{"compound": "ZnBaGe2O6", "space_group": "#148", "method": "HSE06 hybrid DFT", "remark": "doubtful", "hole eff. mass (directional harmonic avg.) [m_e]": 1.952}
{"compound": "BiNbCa2O6", "space_group": "#146", "method": "HSE06 hybrid DFT", "computed E_gap [eV]": 3.92}
{"compound": "ZrMo2Se4Te2", "space_group": "P3m1", "method": "HSE06 hybrid DFT", "D(E) averaged from about 0.2 eV below to about 0.2 eV above EF [states/eV per atom]": 0.193}
{"compound": "BaHSeI", "space_group": "P63mc", "method": "GGA-PBEsol", "bulk elastic modulus [GPa]": 17}
{"compound": "ZnSrOTe", "space_group": "#186", "method": "r2SCAN meta-GGA", "ΔHf [eV per atom]": -1.84}
{"compound": "Mo2S3", "space_group": "P21/m", "system": "+0.75% biaxial strain in the (001) plane", "method": "r2SCAN meta-GGA", "maximum first-shell bond length around molybdenum [Å]": 2.848, "strain perpendicular to the (001) plane [%]": -0.603}
{"compound": "Cs2TlAlCl6", "space_group": "Fm-3m", "system": "+1.5% biaxial strain in the (111) plane", "method": "TASK", "remark": "doubtful", "average electron effective mass [m_e]": 0.49}
{"compound": "AuScSr2O6", "space_group": "#225", "system": "under 6 GPa pressure", "method": "SCAN", "remark": "doubtful", "average electron effective mass [m_e]": 0.51}
{"compound": "Zn3S2Se", "space_group": "#186", "method": "B3PW91", "computed minimum direct band gap [eV]": 3.154}
{"compound": "InSb", "system": "-0.8% (110) biaxial strain", "method": "HSE06 hybrid DFT", "computed minimum direct band gap [eV]": 0.376, "strain energy per atom [meV/atom]": 1.608, "average in-plane stress (σxx + σyy)/2 (tensile > 0) [GPa]": -0.799, "measured": "unstrained InSb (zincblende, F-43m): band gap 0.18 eV (298 K)"}
{"compound": "MnSc2S", "space_group": "#63", "method": "r2SCAN meta-GGA", "atomic volume [Å^3/atom]": 17.7}
{"compound": "Y2Ni4AlSi3", "space_group": "P-4m2", "method": "GGA-PBEsol", "ΔHf [eV per atom]": -0.88}
{"compound": "Ga4SbAs3", "space_group": "#6", "method": "r2SCAN meta-GGA", "atomic volume [Å^3/atom]": 24.2}
{"compound": "Pb2GeO4", "space_group": "#14", "method": "SevenNet-0 (machine-learned potential)", "min. optical phonon freq. at Γ (imag. as negative) [1/cm]": 25.67}
{"compound": "Al4CuNiMo2", "space_group": "#38", "method": "HSE06 hybrid DFT", "D(E) averaged from about 0.2 eV below to about 0.2 eV above EF [states/eV per atom]": 0.405}
{"compound": "Sr4SbAsBr2", "space_group": "#119", "method": "SOGGA", "atomic volume [Å^3/atom]": 33.0}
{"compound": "CuNi3Ir3", "space_group": "#8", "method": "r2SCAN meta-GGA", "average Ir-site bond length (12 nearest neighbors) [Å]": 2.600}
{"compound": "Ba2CaTaO6", "space_group": "C2/m", "method": "r2SCAN meta-GGA", "lattice parameter a [Å]": 10.42, "unit-cell parameter b [Å]": 6.004, "length of lattice vector c [Å]": 6.052, "theoretical density [g/cm³]": 6.365, "⟨dNN⟩ [Å]": 2.170, "lattice angle β of the conventional cell [°]": 125.4}
{"compound": "Bi4PbCd3Cu4", "space_group": "#215", "method": "r2SCAN meta-GGA", "D(E) averaged from about 0.4 eV below to about 0.4 eV above EF [states/eV per atom]": 0.333}
{"compound": "MgBaO2", "space_group": "#129", "method": "SevenNet-l3i5 (machine-learned potential)", "atomic volume [Å^3/atom]": 15.7}
{"compound": "Sn4TiZr4Sc", "space_group": "#83", "method": "PET-OMat-S (machine-learned potential)", "arithmetic mean of the Voigt and Reuss shear moduli [GPa]": 56.76, "isotropic Young's modulus in the Voigt–Reuss–Hill (VRH) scheme [GPa]": 142.9, "elastic constant C11 [GPa]": 164.8, "elastic constant C12 [GPa]": 64.74, "elastic constant C13 [GPa]": 71.42, "elastic constant C33 [GPa]": 146.1}
{"compound": "VLaO3", "space_group": "#74", "method": "GGA-PBEsol", "magnetic moment per atom [Bohr magnetons per atom]": 0.40}
{"compound": "SnGe6Se3Te4", "space_group": "R3m", "system": "+1.5% biaxial strain in the (0001) plane", "method": "rev-vdW-DF2", "strain energy per atom [meV/atom]": 3.002, "average in-plane stress (σxx + σyy)/2 (tensile > 0) [GPa]": 1.256}
{"compound": "beta-TaLi3O4", "system": "under 5 GPa pressure", "method": "GGA-PBEsol", "remark": "doubtful", "hole eff. mass (directional harmonic avg.) [m_e]": 1.755}
{"compound": "BrI", "space_group": "#63", "system": "-3% (001) biaxial strain", "method": "rSCAN", "computed minimum direct band gap [eV]": 1.650}
{"compound": "V2Cu6S4TeSe3", "space_group": "#8", "method": "GGA-PBEsol", "computed minimum direct band gap [eV]": 0.882}
{"compound": "Pd4Co2Fe2As3P", "space_group": "#42", "method": "r2SCAN meta-GGA", "computed E_gap [eV]": 0.00}
{"compound": "ZnPbSrSb2", "space_group": "#36", "method": "r2SCAN meta-GGA", "atomic volume [Å^3/atom]": 30.8}
{"compound": "NbS2", "system": "sheet", "method": "WC", "remark": "without LO-TO splitting", "highest Γ-point phonon frequency [1/cm]": 401}
{"compound": "Ba2La2O5", "space_group": "P4/mmm", "method": "HSE06 hybrid DFT", "ΔHf [eV per atom]": -2.98}
{"compound": "Zr2N2Te", "space_group": "Immm", "method": "DFT-LDA", "median photon energy hν for optical transitions [eV]": 3.770}
{"compound": "GaHf4O8", "space_group": "#216", "system": "-0.5% (001) biaxial strain", "method": "vdW-DF3-opt2", "D(E) averaged from about 0.4 eV below to about 0.4 eV above EF [states/eV per atom]": 0.231}